{"compound": "NiPd2CoFe2Mn2", "space_group": "Fmmm", "method": "HSE06 hybrid DFT", "calculated band gap [eV]": 0.00}
{"compound": "BaHSeBr", "space_group": "Cmc21", "method": "PBEsol+D3(BJ)", "calculated band gap [eV]": 3.21}